Simulation summary

At the PET-OMat-S (machine-learned potential) level, a neutral vacancy on the Se sublattice in copper selenophosphate (P-43m, #215) (32-atom cell, from the pure elements) shows an E_form of 1.18 eV.